DFT results

1. (100)-oriented Zr2FeSi2 surface in P4/mbm, film 6.1 angstroms in thickness: LDA workfunction 3.84 eV
2. (11-20)-oriented IrCo3Ni2 surface in P3m1, film 6.4 angstroms in thickness: HISS (remark: doubtful: the run may have ended in a false, metastable or unconverged electronic or spin state) largest atomic spin magnetic moment 2.333 μB
3. AgTlO2 in R-3m, (11-20) surface, 6.9 Å film: r2SCAN+D4 surface formation energy 0.73 J m⁻²
4. SrIrRh2Ga4 in R-3m: r²SCAN unit-cell parameter a 4.208 Å, length of lattice vector c 27.95 Å, ρ 8.885 g cm⁻³, mean distance to the closest neighbouring atom 2.642 Å, minimum nearest-neighbour distance 2.558 Å
5. Sn8Ge3Si5 in Pm: PBEsol average DOS within approximately ±0.4 eV of the Fermi level 0.132 states/eV per atom
6. CsK4H5 in C2/m: PBEsol lowest ω_opt(Γ) (< 0 if imaginary) 46.06 cm^-1
7. (11-20)-oriented CdInPSe surface in R3m, film 8.4 angstroms in thickness: PBEsol surface formation energy 0.50 J m⁻²
8. Ti2Mo2Rh in I4/mmm, (110) surface, 4.4 Å film: r²SCAN average DOS within approximately ±0.2 eV of the Fermi level 1.241 states/eV per atom
9. Cd3Y3Au2Ag in P-62m: LDA (remark: doubtful: it includes the strain energy of another functional's geometry) enthalpy of formation -0.62 eV per atom
10. MgAlGaO4 in Imma: SG4 bulk elastic modulus 184 GPa
11. (11-20)-oriented GaAlBi2 surface in R3m, film 6.7 angstroms in thickness: HSE06 (remark: doubtful) electron affinity (EA) 4.31 eV
12. delafossite CuAlO2 in R-3m, Br substituting for O, 1 in 14: r²SCAN calculated largest energy gap near the Fermi level 0.874 eV, calculated HOMO-LUMO energy gap ΔE_HL 0.000 eV
13. Th3P4-type La3Se4, Br at the Se position, sublattice concentration 1/16: OFR2 average DOS within approximately ±0.4 eV of the Fermi level 0.726 states/eV per atom
14. Mn2Ge in P63/mmc, Ga at the Ge position, sublattice concentration 1/12: HSE06 average DOS within approximately ±0.4 eV of the Fermi level 0.351 states/eV per atom, spin polarization P close to the Fermi level -31.66 %, net spin magnetization integrated over the cell 79.22 μB, largest atomic spin magnetic moment 3.529 μB
15. Zr2N2Te in P63/mmc, Bi at the Te position, sublattice concentration 1/6: r2SCAN+rVV10 average DOS within approximately ±0.4 eV of the Fermi level 0.136 states/eV per atom
16. CoO8Cl2 in R-3, ultrathin sheet, 1-layer slab: LDA electron affinity (EA) 7.13 eV
17. SrRh6SiAs3 in P-6m2, neutral Rh vacancy (12-fold site), 33-atom host supercell: PBEsol average DOS within approximately ±0.4 eV of the Fermi level 0.451 states/eV per atom
18. Al6AsSb5 in Cm, P at the Sb position (site 4 of 5), sublattice concentration 1/30: DD-RSH-CAM calculated largest energy gap near the Fermi level 1.589 eV, calculated HOMO-LUMO energy gap ΔE_HL 1.589 eV
19. Mn5Si3-type Y5Si3, Ga at the Si position, sublattice concentration 1/12: r2SCAN+SOC (remark: doubtful: it includes the strain energy of another functional's geometry) energy of substitution 0.48 eV
20. AgCuIn2Se4 in I-42m, S at the Se position, sublattice concentration 1/16: PBEsol energy of substitution -0.16 eV
21. (110)-oriented Ge2C surface in I41/amd, film 14.7 angstroms in thickness: PBEsol surface formation energy 1.17 J m⁻²
22. MnFe2Al in I4/mmm: LDA largest atomic spin magnetic moment 2.027 μB
23. La2Ni3ZnSi4 in C222, Mn at the Ni position (5-fold site), sublattice concentration 1/9: r²SCAN energy of substitution 0.99 eV
24. (001)-oriented Ti2MoGe2Si4 surface in C222, film 19.6 angstroms in thickness: r²SCAN workfunction 3.73 eV
25. Sc3CuZn3Si2 in P31m, In at the Si position, sublattice concentration 1/6: r²SCAN average DOS within approximately ±0.4 eV of the Fermi level 0.303 states/eV per atom
26. CaMg2AsBi in P3m1, P substituting for Bi, 1 in 9: r²SCAN unit-cell parameter a 4.521 Å, length of lattice vector c 7.378 Å, mean distance between the dopant and its 7 nearest neighbours 2.855 Å, ΔV_atom/V_atom -1.786 %
27. Cs2InCrI5Cl in I4mm: HSE06 (remark: not the ground state; doubtful: the cell and its end members may not have kept one structure) excess enthalpy over a mechanical mixture of Fm-3m Cs2InCrCl6 and Fm-3m Cs2InCrI6 6.939 meV atom⁻¹
28. Ba3MgCd3Au4 in Cm: SevenNet-0 (machine-learned potential) bulk elastic modulus 38 GPa
29. In4PAsSb2 in P3m1, Te substituting for As, 1 in 4: r²SCAN unit-cell parameter a 4.481 Å, length of lattice vector c 14.61 Å, mean distance between the dopant and its 4 nearest neighbours 2.938 Å, ΔV_atom/V_atom 2.172 %
30. NaIrS2 in P-3m1: HSE06 calculated direct band gap 2.417 eV
31. Ca2AgCu3Sn4 in P-4m2, neutral Ca vacancy, 30-atom host supercell: HSE06 average DOS within approximately ±0.4 eV of the Fermi level 0.375 states/eV per atom
32. (10-10)-oriented Sc3Ga4Ge2 surface in P-62m, film 5.9 angstroms in thickness: HSE12 average DOS within approximately ±0.2 eV of the Fermi level 0.332 states/eV per atom